Task: estimate the ωB97M-V//ωB97X-D3(BJ) result for gaseous Fe(acac)3⁺ (triplet, cation of: tris(acetylacetonato)iron) (remark: a ground state's spin is unsure).
Answer: electronic energy of the septet relative to the triplet -0.16 eV